Simulation summary

At the rev-vdW-DF2 level, IMn2P in P3m1 (remark: not the ground state) shows a formation energy of 0.13 eV/atom. At the DFT-PBE level, the lead tin sulfide Pb6SnS7 in R-3m (at 1.5 GPa) shows a volumetric change of -2.647 %. According to rSCAN, the titanium niobium nitride Ti3Nb2N5 in R-3m (at 12 GPa) has a N(E) within ~0.2 eV of EF of 0.388 states/eV per atom. At the DFT-PBE level, the scandium titanium aluminum oxide Sc2TiAlO6 in P4/mmm shows an atomic volume of 10.6 Å^3/atom.